InGaZnO4 (amorphous, low density, 5.53 g/cm³), O atom (neighbours Ga at 1.81 Å (which has 4 O), Zn at 1.92 Å (4 O), In at 2.17 Å (4 O); 3.32 Å from the defect) at an O vacancy (charge 0; the missing O was bonded to 2 In and 1 Ga; nearest metals In at 1.5 Å, Ga at 1.7 Å, In at 2.5 Å, Zn at 3.2 Å and In at 3.5 Å), 1 eV broadening, energy scale calibrated to ZnO's measured peak by r²SCAN with half a core hole (remark: not checked against measurements; a learned potential made the glass) => cross section at the 1st of 5 maxima in the O K-edge NEXAFS spectrum 1.11 Mb, peak absorption cross section at the oxygen K edge (2nd peak out of 5) 1.00 Mb, σ_peak (O K-edge XAS, peak 3 of 5) 0.71 Mb, oxygen K-edge X-ray absorption cross section at peak 4 of 5 0.64 Mb, oxygen K-edge X-ray absorption cross section at peak 5 of 5 0.64 Mb